Calculated properties

PET-OMAD-S (machine-learned potential) gives SrAg2Hg (space group Cmcm) a shear modulus (Hill average) of 15.34 GPa and a Young's modulus (Hill average) of 41.98 GPa. EAM (force field) predicts that Au$_2$Cu$_3$Al$_5$ (space group C2/m, monoclinic) (remark: doubtful: it relaxed to a cell whose proportions differ from the given one's by over 8%) has a shear modulus (Hill average) of 17.03 GPa and a Young's modulus (Hill average) of 48.23 GPa. MACE-MPA-0 (machine-learned potential) predicts that CoAl$_6$ (space group C2/m, monoclinic) has a shear modulus (Hill average) of 28.29 GPa and a Young's modulus (Hill average) of 77.76 GPa. MACE-MPA-0 (machine-learned potential) predicts that Mg$_2$PCl (space group P$\bar{6}$m2, hexagonal) has a shear modulus (Hill average) of 15.43 GPa, a Young's modulus (Hill average) of 42.15 GPa, an elastic constant C11 of 61.86 GPa, an elastic constant C12 of 51.94 GPa, an elastic constant C13 of 31.63 GPa and an elastic constant C33 of 127.4 GPa. CHGNet 0.3.0 (machine-learned potential) predicts that Hf$_3$WO$_8$ (space group P1, triclinic) has a shear modulus (Hill average) of 52.65 GPa, a Young's modulus (Hill average) of 143.6 GPa, a highest zone-centre vibration of the computed cell of 734.7 cm⁻¹, a Poisson's ratio (Hill average) of 0.363, a longitudinal speed of sound in a polycrystal of 4.984 km/s and a transverse speed of sound in a polycrystal of 2.309 km/s. PET-OMat-S (machine-learned potential) gives Co$_4$HfZrSi$_4$ (space group C2/m, monoclinic) a shear modulus (Hill average) of 98.94 GPa and a Young's modulus (Hill average) of 250.8 GPa. PET-OMat-S (machine-learned potential) gives Zn$_2$Cd$_3$S$_3$Se$_2$ (space group Cm, monoclinic) a shear modulus (Hill average) of 21.14 GPa, a Young's modulus (Hill average) of 56.07 GPa, a highest zone-centre vibration of the computed cell of 286.5 cm⁻¹ and an energy of mixing from Cd5S3Se2 and Zn5S3Se2 in the Cm structure of 10.18 meV/atom. PET-OMat-S (machine-learned potential) predicts that Cu3Au-type Ag$_3$Au has a shear modulus (Hill average) of 23.43 GPa, a Young's modulus (Hill average) of 65.04 GPa and an energy of mixing from Ag and Au in the Fm-3m structure of -55.22 meV/atom. MACE-MPA-0 (machine-learned potential) predicts that MgCd$_2$Zn$_3$O$_6$ (space group P3m1, trigonal) has a shear modulus (Hill average) of 30.23 GPa, a Young's modulus (Hill average) of 82.70 GPa, an elastic constant C11 of 143.0 GPa, an elastic constant C12 of 80.92 GPa, an elastic constant C13 of 78.53 GPa and an elastic constant C33 of 182.0 GPa. MACE-MPA-0+D3(BJ) (machine-learned potential) predicts that Na$_2$Sb$_2$TeSe$_3$ (space group Pm, monoclinic) has a shear modulus (Hill average) of 19.93 GPa, a Young's modulus (Hill average) of 50.78 GPa, a highest zone-centre vibration of the computed cell of 196.7 cm⁻¹, an energy of mixing from NaSbTe2 and NaSbSe2 in the R-3m structure of 8.365 meV/atom, a Poisson's ratio (Hill average) of 0.274 and a longitudinal speed of sound in a polycrystal of 3.528 km/s. PET-OMAD-S (machine-learned potential) gives Hf5CN4 (space group I4/m) a shear modulus (Hill average) of 165.6 GPa, a Young's modulus (Hill average) of 410.4 GPa, an elastic constant C11 of 528.0 GPa, an elastic constant C12 of 145.0 GPa, an elastic constant C13 of 108.2 GPa and an elastic constant C33 of 581.0 GPa. PET-OMat-S+D3(BJ) (machine-learned potential) gives Mg$_5$Zn$_3$Se$_6$Te$_2$ (space group P1, triclinic) a shear modulus (Hill average) of 16.37 GPa, a Young's modulus (Hill average) of 44.19 GPa, a highest zone-centre vibration of the computed cell of 312.3 cm⁻¹, an energy of mixing from Zn4Se3Te and Mg4Se3Te in the Cm structure of 0.588 meV/atom, a Poisson's ratio (Hill average) of 0.350 and a longitudinal speed of sound in a polycrystal of 4.131 km/s.